{"compound": "Pb7ZnZr8O24", "space_group": "P1", "method": "B3LYP", "heat of formation [eV atom⁻¹]": -2.7}
{"compound": "RbNaTiO3", "space_group": "C2/c", "method": "HSE06 hybrid DFT", "heat of formation [eV atom⁻¹]": -2.5}
{"compound": "tetragonal CdCuAgSiSe4", "space_group": "No. 82", "method": "r2SCAN+rVV10", "heat of formation [eV atom⁻¹]": -0.4}
{"compound": "pirquitasite (silver zinc tin sulfide)", "space_group": "No. 82", "method": "r2SCAN meta-GGA", "heat of formation [eV atom⁻¹]": -0.5}